Computed values

HSE06 on r2SCAN geometries gives an O atom (bonded to 1 In and 3 Zn; 3.55 Å from the defect) at interstitial H (charge -1; as H on metal; nearest metals Ga at 1.7 Å, Zn at 1.7 Å, Zn at 3.4 Å, In at 3.6 Å and Zn at 3.6 Å) in underdense amorphous InGaZnO$_4$ of density 4.75 g/cm³ (remark: such values missed their lab check; a learned potential made the glass; usually not the lowest form at this charge; the sign means little, as η is near 1) an oxygen-17 quadrupolar coupling C_Q of -3.10 MHz.